DFT results

crystal & case & functional & remark & result \\
\hline
Co diffusing along the Cu(111)/TiN(111) CSL interface (Ti termination) & periodic interface cell with 4:3 surface cells, 30° between the lattices, TiN strain -2.4% × -2.4% & DFT (PBEsol) & the same calculation in r2SCAN missed its lab check; an idealized interface & energy penalty for substitutional occupancy by Co relative to its most stable state there 0.00 eV \\
Co diffusion in fcc Ir (bulk) & - & DFT (PBEsol) & the same calculation in r2SCAN missed its lab check & energy penalty for substitutional occupancy by Co relative to its most stable state there 0.00 eV; energy of the Co_Ir–V_Ir pair relative to the most stable Co state there 1.91 eV \\